{"compound": "W2CuAl5", "space_group": "P4/mmm, No. 123", "method": "DFT-r2SCAN", "unscreened Drude plasma frequency ħω_p [eV]": 2.08, "lowest bare plasma energy over all polarisations [eV]": 1.82, "energy of the lowest plasmon mode [eV]": 18.87, "fraction of incident sunlight absorbed by an opaque specimen [%]": 52, "light transmittance τv of a 10 nm layer [%]": 20, "hyperbolic window width [eV]": 0.00}
{"compound": "BaPtP", "space_group": "P2_13, No. 198", "method": "DFT-r2SCAN", "unscreened Drude plasma frequency ħω_p [eV]": 1.69, "energy of the lowest plasmon mode [eV]": 12.40, "fraction of incident sunlight absorbed by an opaque specimen [%]": 58, "light transmittance τv of a 10 nm layer [%]": 33, "avg. Im ε_inter for λ from 800 to 2500 nm": 21}
{"compound": "La4MgZn3", "space_group": "Pmmm, No. 47", "method": "DFT-r2SCAN", "unscreened Drude plasma frequency ħω_p [eV]": 3.70, "lowest bare plasma energy over all polarisations [eV]": 3.53, "energy of the lowest plasmon mode [eV]": 11.43, "−Re(ε)/Im(ε) at a wavelength of 633 nm": 0.18, "fraction of incident sunlight absorbed by an opaque specimen [%]": 38, "light transmittance τv of a 10 nm layer [%]": 22}
{"compound": "Zr4NbAu3", "space_group": "P4/mmm", "method": "DFT-r2SCAN", "unscreened Drude plasma frequency ħω_p [eV]": 3.66, "lowest bare plasma energy over all polarisations [eV]": 2.69, "energy of the lowest plasmon mode [eV]": 13.60, "−Re(ε)/Im(ε) at a wavelength of 633 nm": 0.41, "fraction of incident sunlight absorbed by an opaque specimen [%]": 38, "light transmittance τv of a 10 nm layer [%]": 32}
{"compound": "TbPdGa2", "space_group": "Cmcm", "method": "DFT-r2SCAN", "unscreened Drude plasma frequency ħω_p [eV]": 4.32, "lowest bare plasma energy over all polarisations [eV]": 4.19, "energy of the lowest plasmon mode [eV]": 14.04, "−Re(ε)/Im(ε) at a wavelength of 633 nm": 0.06, "fraction of incident sunlight absorbed by an opaque specimen [%]": 43, "light transmittance τv of a 10 nm layer [%]": 27}
{"compound": "La2AgZn4Al3", "space_group": "P-4m2, No. 115", "method": "DFT-r2SCAN", "unscreened Drude plasma frequency ħω_p [eV]": 4.48, "lowest bare plasma energy over all polarisations [eV]": 4.21, "energy of the lowest plasmon mode [eV]": 12.71, "−Re(ε)/Im(ε) at a wavelength of 633 nm": 0.13, "fraction of incident sunlight absorbed by an opaque specimen [%]": 40, "light transmittance τv of a 10 nm layer [%]": 23}
{"compound": "WNi2Rh2", "space_group": "C2/m, No. 12", "method": "DFT-r2SCAN", "unscreened Drude plasma frequency ħω_p [eV]": 4.07, "lowest bare plasma energy over all polarisations [eV]": 3.89, "−Re(ε)/Im(ε) at a wavelength of 633 nm": 0.04, "fraction of incident sunlight absorbed by an opaque specimen [%]": 34, "light transmittance τv of a 10 nm layer [%]": 12, "hyperbolic window width [eV]": 0.00}
{"compound": "La8RuZn2", "space_group": "C2/m, No. 12", "method": "DFT-r2SCAN", "unscreened Drude plasma frequency ħω_p [eV]": 2.44, "lowest bare plasma energy over all polarisations [eV]": 2.30, "energy of the lowest plasmon mode [eV]": 10.75, "−Re(ε)/Im(ε) at a wavelength of 633 nm": 0.41, "fraction of incident sunlight absorbed by an opaque specimen [%]": 34, "light transmittance τv of a 10 nm layer [%]": 22}
{"compound": "Pd5Au5Al2", "space_group": "C2/m, No. 12", "method": "DFT-r2SCAN", "unscreened Drude plasma frequency ħω_p [eV]": 5.56, "lowest bare plasma energy over all polarisations [eV]": 5.07, "−Re(ε)/Im(ε) at a wavelength of 633 nm": 0.58, "fraction of incident sunlight absorbed by an opaque specimen [%]": 32, "light transmittance τv of a 10 nm layer [%]": 32, "hyperbolic window width [eV]": 0.00}
{"compound": "Rh3Te2", "space_group": "Ibam, No. 72", "method": "DFT-r2SCAN", "unscreened Drude plasma frequency ħω_p [eV]": 3.26, "lowest bare plasma energy over all polarisations [eV]": 3.08, "energy of the lowest plasmon mode [eV]": 20.96, "fraction of incident sunlight absorbed by an opaque specimen [%]": 43, "light transmittance τv of a 10 nm layer [%]": 20, "hyperbolic window width [eV]": 0.00}
{"compound": "Au7Zn2Ga2", "space_group": "C2/m, No. 12", "method": "DFT-r2SCAN", "unscreened Drude plasma frequency ħω_p [eV]": 4.88, "lowest bare plasma energy over all polarisations [eV]": 4.46, "−Re(ε)/Im(ε) at a wavelength of 633 nm": 0.67, "fraction of incident sunlight absorbed by an opaque specimen [%]": 30, "light transmittance τv of a 10 nm layer [%]": 22, "hyperbolic window width [eV]": 0.00}
{"compound": "Sc8C3N", "space_group": "R-3m", "method": "DFT-r2SCAN", "unscreened Drude plasma frequency ħω_p [eV]": 2.29, "lowest bare plasma energy over all polarisations [eV]": 1.12, "energy of the lowest plasmon mode [eV]": 12.63, "fraction of incident sunlight absorbed by an opaque specimen [%]": 59, "light transmittance τv of a 10 nm layer [%]": 51, "hyperbolic window width [eV]": 0.00}